Calculated properties

1. amorphous phase of In-Ga-Zn-O with 1:4:1 cation stoichiometry, In atom (with a share of the trapped electrons; neighbours O at 2.14, 2.19, 2.25 and 2.58 Å; H at 2.10 Å; nearest metal Ga at 2.63 Å; 1.72 Å from the defect) at an O vacancy holding one H (charge -1; as H on metal; the missing O was bonded to 1 In and 2 Ga; nearest metals In at 1.7 Å, Ga at 1.9 Å, Ga at 1.9 Å, Ga at 3.2 Å and Ga at 3.6 Å): r2SCAN (remark: not checked against measurements; a learned potential made the glass; metals trap two of the electrons, and in HSE06 such forms are almost never as stable as charge +1; without the cell's charged background, about 0.2 eV higher per unit of positive charge; with the core hole its sign may differ) initial-state In 1s core-level binding energy shift relative to the In average in the defect-free film 0.27 eV, defect-induced initial-state shift in the In 1s binding energy of the same atom 0.22 eV
2. Ti–O bond-breaking reaction with two HF in aqueous etching of TiO2, modeled by the Ti(OH)3-OTi(OH)3 cluster, extra explicit H2O: 3, etchant: 1 M and pre-associated, path: alternative to the lowest found, first step: metal binds the incoming group: ωB97M-V/SMD//B3LYP-D4 (remark: this method missed its lab check; the metal has fewer neighbors than in many solids, so may react far more easily than its film; the metal may hold too few waters; ωB97M-V's barriers on metals are below measured ones; forms with a further bridge, which can be much lower, were left out) ΔG‡ at 25 °C (maximum rise in G from the reactants or any prior minimum) 54.4 kJ/mol
3. Zr–N bond breaking by HF2⁻(aq) in the ZrF3-NHZr(OH)3 cluster model of an oxidized Zr nitride surface, 3 additional explicit H₂O, etchant at 1 mol L⁻¹, path starting with binding of the new group at the metal center: LC-ωPBE-D3(BJ)/SMD//B3LYP-D4 (remark: this method missed its lab check; includes the metal's uptake of water; the metal may hold too few waters; forms with a further bridge, which can be much lower, were left out) Gibbs energy of the Zr–F bond-forming transition state (TS2) at 25 °C measured from the reactants at infinite separation -181.7 kJ/mol, G(TS3, Zr-N breaking) − ΣG(isolated reactants) at 25 °C -174.5 kJ/mol
4. 4H-carborundum, missing carbon atom next to a vanadium dopant on a silicon site, 4H phase, S = 1/2 center at the C h site and Si k site, net charge -2 e, local symmetry close to Cs: r²SCAN on HSE06 geometries total carbon spin population 0.00 electrons, total silicon spin population -0.11 electrons, total vanadium spin population 1.11 electrons